* HfSnO4 in Cmmm: PBE ΔEf -2.54 eV/atom
* LiAlPI in R3m: MACE-MPA-0 (machine-learned potential) volume per atom 26.5 Å3/atom
* TaNbGa6 in C2/m: PET-MAD-S 1.6 (machine-learned potential) (remark: without LO-TO splitting) maximum zone-center phonon frequency (no LO-TO splitting) 244 cm-1
* Ti2NO in R-3m: PBEsol a 2.985 angstrom, lattice parameter c 14.78 angstrom, mass per unit volume 5.493 g/cc, average nearest-neighbor distance ⟨dNN⟩ 2.083 angstrom, closest atom–atom distance 2.044 angstrom
* GaAl2N3 in Cmc2_1: r2SCAN a 3.132 angstrom, cell parameter along the b axis 16.26 angstrom, lattice parameter c 5.055 angstrom
* HZO (100) surface in P2_1, 5.0 Å film: PBEsol E_vac − E_CBM 3.88 eV
* ZrRuN2 (11-20) surface in R-3m, 8.2 Å film: rev-vdW-DF2 theoretical bandgap 0.00 eV
* MgZnO2, (110)-oriented film, about 8 Å thick ({100} on the underlying cubic axes): PBE+D3 E_vac − E_VBM 4.49 eV